DFT results

GaSe (gallium(II) selenide), ultrathin sheet, bilayer, one layer rotated by 180°, Se at the hollow site
functional: DFT-LDA
E_vac − E_CBM: 4.1 eV

WSSe, ultrathin sheet, two monolayers in the same orientation, sulfur above tungsten
functional: DFT-LDA
remark: doubtful
E_vac − E_CBM: 3.6 eV

BiSbSTe2, sheet, two layers, turned 180°, Te over Te
functional: r2SCAN+D3(BJ)
remark: doubtful
E_vac − E_CBM: 5.5 eV

InTe (indium monotelluride), ultrathin sheet, parallel-stacked bilayer, Te on top of Te
functional: HSE06 hybrid DFT
E_vac − E_CBM: 3.7 eV

HfS2, sheet, two layers, turned 180°, S over Hf
functional: PBE+D3(BJ)
E_vac − E_CBM: 5.2 eV

CdI₂ (cadmium(II) iodide), ultrathin sheet, two monolayers in the same orientation, iodine above cadmium
functional: revPBE+D3(BJ)+SOC
E_vac − E_CBM: 3.9 eV

HfSe₂ (hafnium diselenide), ultrathin sheet, bilayer, one layer rotated by 180°, Se at the hollow site
functional: PBE+D3(BJ)
E_vac − E_CBM: 5.5 eV

ZrSSe, ultrathin sheet, two monolayers stacked with a 180° twist, sulfur above sulfur
functional: DFT-LDA
E_vac − E_CBM: 5.5 eV

InGaSe₂ (indium gallium selenide), ultrathin sheet, bilayer, 180° twist, Se on top of In
functional: PBE0@PBE
remark: doubtful
E_vac − E_CBM: 4.1 eV

BiInSeTe₂, ultrathin sheet, two monolayers in the same orientation, tellurium above indium
functional: PBEsol+D3
remark: doubtful
E_vac − E_CBM: 5.3 eV

Si3H, sheet, two layers, parallel, H over Si
functional: rev-vdW-DF2
E_vac − E_CBM: 3.9 eV

MoSSe, ultrathin sheet, untwisted bilayer, Se facing a hollow of the other layer
functional: DFT (PBEsol)
remark: doubtful
E_vac − E_CBM: 5.0 eV

WSTe, ultrathin sheet, bilayer, 180° twist, S on top of Te
functional: DFT (PBE)
remark: doubtful
E_vac − E_CBM: 3.0 eV

MoS₂ (molybdenum disulphide), ultrathin sheet, bilayer, 180° twist, S on top of Mo
functional: rev-vdW-DF2
E_vac − E_CBM: 4.4 eV

WS₂ (tungsten disulphide), ultrathin sheet
functional: DFT (PBE)
E_vac − E_CBM: 3.6 eV

SnS2, sheet, two layers, parallel, S over Sn
functional: PBE+D3(BJ)
E_vac − E_CBM: 5.4 eV

TiSe₂ (titanium diselenide), ultrathin sheet, parallel-stacked bilayer, Se on top of Se
functional: HSE06 hybrid DFT
E_vac − E_CBM: 5.4 eV

Bi₂SSe₂, ultrathin sheet, two monolayers in the same orientation, selenium above bismuth
functional: PBEsol+D3(BJ)
E_vac − E_CBM: 4.9 eV

CdBr2, sheet
functional: PBE+D3(BJ)
E_vac − E_CBM: 3.9 eV

GeC (germanium carbide), ultrathin sheet, two monolayers in the same orientation, carbon above germanium
functional: DFT-LDA
remark: doubtful
E_vac − E_CBM: 3.2 eV

PtO2, sheet, two layers, turned 180°, O over O
functional: DFT-LDA
E_vac − E_CBM: 5.4 eV

PbI₂ (lead(II) iodide), ultrathin sheet, bilayer, 180° twist, I above subsurface I
functional: PBE+D3(BJ)
E_vac − E_CBM: 3.8 eV

Sb₂SeTe₂, ultrathin sheet, bilayer, 180° twist, Se on top of Te
functional: r2SCAN+D3(BJ)
remark: doubtful
E_vac − E_CBM: 4.0 eV

CuI, sheet, two layers, turned 180°, I over I
functional: r2SCAN+D3(BJ)
E_vac − E_CBM: 2.6 eV

Ga₂SeS, ultrathin sheet, two monolayers in the same orientation, sulfur above selenium
functional: r2SCAN+rVV10
remark: doubtful
E_vac − E_CBM: 3.6 eV

InGaSSe, ultrathin sheet
functional: DFT-LDA
remark: doubtful
E_vac − E_CBM: 4.8 eV

Zn₂AsBr, ultrathin sheet, bilayer, 180° twist, Br on top of As
functional: PBE+D3
remark: doubtful
E_vac − E_CBM: 4.0 eV

Sb₂Se₂Te, ultrathin sheet, parallel-stacked bilayer, Se on top of Se
functional: PBE+D3(BJ)
remark: doubtful
E_vac − E_CBM: 4.2 eV

InSe (indium monoselenide), ultrathin sheet
functional: PBE+D4
E_vac − E_CBM: 4.4 eV

CaCl2, sheet, two layers, parallel, Cl over a deeper Cl
functional: HSE06@PBE
E_vac − E_CBM: 1.8 eV

SnZnTe2, sheet, two layers, turned 180°, Te over Te
functional: HSEsol
remark: doubtful
E_vac − E_CBM: 5.4 eV

PbBr₂ (lead(II) bromide), ultrathin sheet, bilayer, 180° twist, Br on top of Pb
functional: optB88-vdW
E_vac − E_CBM: 4.4 eV